Computed values

Within rev-vdW-DF2, NiAs-type PtBi (pressurized to 3 GPa) is found to have a calculated energy gap of 0.00 eV. Experiment gives PtBi (B8_1, P63/mmc) at ambient pressure a band gap of 0 eV (a metal, no gap). orthorhombic AlB<sub>3</sub>As<sub>4</sub> (space group Pmm2, no. 25) (pressurized to 1 GPa) was studied in PBE+D3, where its calculated energy gap equals 0.00 eV. Within WC, tetragonal InNaO (space group P4/mmm, no. 123) ((110) plane strained biaxially by +1.5%) is found to have a calculated energy gap of 0.00 eV. triclinic In<sub>3</sub>AlP<sub>3</sub>As (space group P1, no. 1) was studied in DFT-PBE, where its calculated energy gap equals 0.93 eV. tetragonal PbTiO<sub>3</sub> was studied in GW (G0W0@PBE), where its calculated energy gap equals 3.24 eV. Within RPBE, ZrTi3Si8 (space group C222) is found to have a calculated energy gap of 0.00 eV. Within DFT-PBE, orthorhombic Sn<sub>3</sub>HfF<sub>10</sub> (space group Pmmm, no. 47) (pressurized to 6 GPa) is found to have a calculated energy gap of 2.15 eV. Within DFT (LDA), tetragonal Ir<sub>5</sub>Sn<sub>7</sub> (space group I4mm, no. 107) (+3% strain along [001], no Poisson relaxation) is found to have a calculated energy gap of 0.00 eV. orthorhombic PbCd<sub>4</sub>Se<sub>5</sub> (space group Imm2, no. 44) ((010) biaxial strain, ε<sub>∥</sub> = +1.5%, ε<sub>⊥</sub> = 0) was studied in HSE06@PBE, where its calculated energy gap equals 1.61 eV. monoclinic PbGeSSe (space group Pm, no. 6) ((001) biaxial strain, ε<sub>∥</sub> = +2.4%, ε<sub>⊥</sub> = 0) was studied in PBE0, where its calculated energy gap equals 1.92 eV. Within DFT-PBE, rhombohedral Ag<sub>2</sub>HfMoO<sub>6</sub> (space group R-3, no. 148) is found to have a calculated energy gap of 0.88 eV. tetragonal SrCaPb<sub>2</sub>O<sub>6</sub> (space group I-42m, no. 121) was studied in DFT-PBEsol, where its calculated energy gap equals 0.22 eV. Within DFT-PBEsol, orthorhombic In<sub>4</sub>AlSb<sub>5</sub> (space group Imm2, no. 44) (pressurized to 2 GPa) is found to have a calculated energy gap of 0.21 eV. rhombohedral Mg<sub>2</sub>CdZn<sub>2</sub>O<sub>5</sub> (space group R3m, no. 160) was studied in DFT-HSE06, where its calculated energy gap equals 2.09 eV. cubic ScPb<sub>2</sub>TaO<sub>6</sub> (space group Fm-3m, no. 225) was studied in HSEsol (remark: doubtful: the step to a band edge, which was taken from another method's bands, may not hold here), where its calculated energy gap equals 4.01 eV. monoclinic Sn<sub>6</sub>P<sub>3</sub>I<sub>2</sub>Cl (space group C2/m, no. 12) (pressurized to 0.5 GPa) was studied in HSEsol, where its calculated energy gap equals 0.00 eV.